We ran r2SCAN on YBi2SbO8 in Cmmm and found that its interband imaginary permittivity ε″ at 3 eV is 3.7 and its interband imaginary permittivity ε″ at 5 eV is 2.7.
When Ga₂IrSrZn in P4/mmm is calculated with r2SCAN, the E_f is -0.46 eV per atom.
When LiO₇P₂W in P2₁ is calculated with r2SCAN+U, the per-atom electron population of the occupied W(5d) states is 3.9, the DOS-weighted average of E − E_VBM over occupied W 5d states is -2.64 eV, the per-atom electron population of the occupied P(3p) states is 1.0, the DOS-weighted average of E − E_VBM over occupied P 3p states is -7.26 eV, the per-atom electron population of the occupied O(2p) states is 4.9 and the DOS-weighted average of E − E_VBM over occupied O 2p states is -5.05 eV.
We ran HSE06 on Gd2MnN3 in Immm and found that its calculated minimum direct band gap is 1.30 eV.
We ran r2SCAN on chromium monophosphide in P6̄m2 and found that its modulus of rigidity is 141 GPa, its Young's modulus (Y) is 346 GPa, its Poisson's ratio σ is 0.23, its D_calc is 5.70 g/cc, its modulus of hydrostatic compression is 205 GPa and its elastic anisotropy (universal index) is 0.39. In experiments on CrP (MnP type, Pnma), the density is 5.46 g/cm³ (powder, direct density measurement).
We ran r2SCAN on Sc3N2 in R-3m and found that its per-atom electron population of the occupied Sc(3d) states is 1.6, its DOS-weighted average of E − EF over occupied Sc 3d states is -2.77 eV, its per-atom electron population of the occupied N(2p) states is 4.2 and its DOS-weighted average of E − EF over occupied N 2p states is -4.12 eV.
We ran r2SCAN on Au₁₄GaPd in Amm2 and found that its main component Vzz of the EFG tensor at Pd is 5.06 ×10²¹ V/m², its ηQ(Pd) is 0.41, its Pd NQCC (absolute value) is 80.7 MHz, its highest NQR transition frequency for Pd is 23.5 MHz, its main component Vzz of the EFG tensor at Ga is -2.11 ×10²¹ V/m² and its ηQ(Ga) is 0.73.
When AgAuNb₂Se₄ in P3̄m1 is calculated with r2SCAN, the main component Vzz of the EFG tensor at Ag is -18.2 ×10²¹ V/m², the ηQ(Ag) is 0.00, the main component Vzz of the EFG tensor at Nb is -5.56 ×10²¹ V/m², the ηQ(Nb) is 0.00, the Nb NQCC (absolute value) is 43.0 MHz and the highest NQR transition frequency for Nb is 7.17 MHz.
When Ca₃Ge₃Zn₂ in Cmcm is calculated with r2SCAN, the volume per atom is 21.5 Å^3/atom.
We ran r2SCAN on Al₃Ge₃Sc in R3̄ and found that its elastic constant C15 is -7.6 GPa.
When Li₅Mn₆O₁₂ in P1 is calculated with r2SCAN+U, the E_f is -2.12 eV per atom.
When La₄PtRh₃ in Pmm2 is calculated with r2SCAN, the per-atom electron population of the occupied La(5d) states is 2.1, the DOS-weighted average of E − EF over occupied La 5d states is -2.32 eV, the per-atom electron population of the occupied La(4f) states is 0.2, the DOS-weighted average of E − EF over occupied La 4f states is -1.93 eV, the per-atom electron population of the occupied Rh(4d) states is 8.4 and the DOS-weighted average of E − EF over occupied Rh 4d states is -2.14 eV.